Computed values

Formula	System	Theory	Remark	Molecular adsorption energy (negative if bound) [eV]
hydroxylated monoclinic ZrO2(-111), with 4.5 bridging OH per nm²	bis(acetylacetonato)dioxomolybdenum adsorbed, 1.33 nm² cell	optB88-vdW//r2SCAN+rVV10	not checked against measurements; includes a rearrangement of the surface	-2.02
clean (0001) facet of Ru	tetrakis(dimethylamido)hafnium adsorbed on a full inhibitor layer of methanesulfonic acid (bound by MeSO3H → CH3SO3* + ½ H2; 5.7 per nm²), 1.57 nm² cell	optB88-vdW//r2SCAN+rVV10	not checked against measurements	-0.86
amorphous WO3 with 4.1 OH per nm² (a model of tungsten's native oxide)	tricarbonyl(trimethylenemethane)ruthenium adsorbed on a full inhibitor layer of trimethoxy(propyl)silane (bound by Si(nPr)(OMe)3 + H* → SiC5H13O2* + CH4O; 2.0 per nm²), less one molecule per cell,, 1.46 nm² cell	rev-vdW-DF2//r2SCAN+rVV10	not checked against measurements; one patch of a glass that a learned potential made	-0.75
amorphous Si3N4 with 4.3 NH2 and 4.3 NH per nm²	HfCl4 adsorbed on a full inhibitor layer of benzenethiol (bound by PhSH + NH2* → C6H5S* + NH3; 3.4 per nm²), 1.16 nm² cell	optB88-vdW//r2SCAN+rVV10	not checked against measurements; one patch of a glass that a learned potential made; the slab has a lower form	-0.59
methylated amorphous SiO2 as a model for SiOCH, with 2.8 Si–CH3 nm⁻² and 1.4 OH nm⁻²	MoOF4 adsorbed, 1.45 nm² cell	optB88-vdW//r2SCAN+rVV10	not checked against measurements; one patch of a glass that a learned potential made; the slab may have a lower form	-0.88
OH-terminated amorphous Ta2O5 (4.7 OH nm⁻²)	MoCl5 adsorbed, 1.27 nm² cell	optB88-vdW//r2SCAN+rVV10	not checked against measurements; includes a surface proton's move; one patch of a glass that a learned potential made; the slab has a lower form	-2.45
OH-terminated amorphous TiO2 (4.1 OH nm⁻²)	tetrakis(dimethylamido)hafnium adsorbed on a full inhibitor layer of 3-hexyne (bound by hexyne + H* → C6H11*; 2.7 per nm²), less one molecule per cell,, 1.46 nm² cell	rev-vdW-DF2//r2SCAN+rVV10	not checked against measurements; it binds more strongly between the inhibitors; one patch of a glass that a learned potential made	-0.70
TiN (100), bare	tricarbonyl(trimethylenemethane)ruthenium adsorbed on a full inhibitor layer of ethanol (bound by EtOH → C2H5O* + ½ H2; 6.7 per nm²), 1.78 nm² cell	r2SCAN+rVV10	not checked against measurements; its electronic state is in doubt	-0.41
clean (110) facet of W	HfI4 adsorbed on a full inhibitor layer of ethanol (bound by EtOH → C2H5O* + ½ H2; 6.7 per nm²), 1.48 nm² cell	r2SCAN+rVV10	not checked against measurements	-0.61
OH-terminated a-MoO3 (4.1 OH/nm²) as a model for molybdenum native oxide	tetrakis(dimethylamido)hafnium adsorbed, 1.46 nm² cell	rev-vdW-DF2//r2SCAN+rVV10	not checked against measurements; an electron probably moves on adsorption; one patch of a glass that a learned potential made	-1.82
clean (111) facet of Cu	diethyl disulfide adsorbed, 0.88 nm² cell	rev-vdW-DF2//r2SCAN+rVV10	this method missed its lab check on desorption; crowded by its periodic images	-1.13
OH-terminated amorphous Al2O3 (7.2 OH nm⁻²)	MoO2Cl2 adsorbed on a full inhibitor layer of HCOOH (bound by HCOOH + OH* → CHO2* + H2O; 4.5 per nm²), less one molecule per cell,, 1.11 nm² cell	rev-vdW-DF2//r2SCAN+rVV10	not checked against measurements; one patch of a glass that a learned potential made; the slab has a lower form	-0.73
clean (110) facet of Mo	MoO2Cl2 adsorbed on a full inhibitor layer of phenol (bound by phenol → C6H5O* + ½ H2; 2.6 per nm²), 1.54 nm² cell	rev-vdW-DF2//r2SCAN+rVV10	not checked against measurements	-0.62
clean (111) facet of Pt	tricarbonyl(trimethylenemethane)ruthenium adsorbed on a full inhibitor layer of butanethiol (bound by BuSH → C4H9S* + ½ H2; 5.4 per nm²), less one molecule per cell,, 1.67 nm² cell	rev-vdW-DF2//r2SCAN+rVV10	not checked against measurements	-0.52
Si0.5Ge0.5(100), with OH on each dimer's Si and H on its Ge, on alternate sides of the row	(dimethylamino)trimethylsilane adsorbed, 1.22 nm² cell	r2SCAN+rVV10	not checked against measurements; one random arrangement of the alloy	-0.86
OH-terminated amorphous HfO2 (6.7 OH nm⁻²)	H2 adsorbed on a full inhibitor layer of acetylacetone (enol) (bound by Hacac + OH* → C5H7O2* + H2O; 3.3 per nm²), 1.19 nm² cell	ωB97M-V//r2SCAN+rVV10	r2SCAN+rVV10 missed its lab check on layers' densities and losses; one patch of a glass that a learned potential made	-0.19